DFT results

Formula	Symmetry	System	Theory	Remark	ΔE_sub [eV]
Pt3In2	P63/mmc	lutetium-for-indium substitution (site 1 of 3), 1 of 16 replaced	vdW-DF-cx	doubtful: it includes the strain energy of another functional's geometry	-1.70
fergusonite LaNbO4	C2/c	S substituting for O (site 2 of 2), 1 in 16	LDA	doubtful: it includes the strain energy of another functional's geometry	3.91